Simulation summary

crystal  space group  system  method  remark  result
Al4P2AsSb  Amm2  neutral Al-on-Sb antisite, 32-atom cell  PBEsol+D3(BJ)  doubtful  net spin magnetization integrated over the cell 0.137 Bohr magnetons; largest atomic spin magnetic moment 0.016 Bohr magnetons
CuGaO₄Pd  Imma, orthorhombic  neutral Ga(Cu) center, 28-atom host supercell, chemical potentials taken from the elemental phases  vdW-DF  doubtful: it includes the strain energy of another functional's geometry  defect formation enthalpy ΔHf -1.57 eV
BaGa₂GeIn  C2, monoclinic  (100) surface plane, film thickness 9.7 Å  DFT (PBEsol)  doubtful  density of states within about 0.2 eV of the Fermi energy 0.374 states/eV per atom
Pb₄S₂Se₃Sn  Cm, monoclinic  -  PET-OMat-S (machine-learned potential)  -  formation enthalpy -0.53 eV/atom
ordered CaRh₂In₀.₅Ga₁.₅  P-4m2, tetragonal  -  optB88-vdW  -  density of states within about 0.4 eV of the Fermi energy 0.405 states/eV per atom
strontium trisulfide (SrS₃)  P-42₁m, tetragonal  (100) surface plane, film thickness 6.7 Å  DFT-LDA  -  theoretical lowest direct bandgap 1.500 eV
ordered BiSbS₀.₅Te₂.₅  P2/m, monoclinic  -  PET-OMat-S+D3(BJ) (machine-learned potential)  -  volume 31.1 Å^3/atom
BaCu₂Sb₂  P4/nmm, tetragonal  neutral v(Sb) center (4-fold site), supercell of 30 atoms  hybrid DFT (HSE06)  -  density of states within about 0.4 eV of the Fermi energy 0.244 states/eV per atom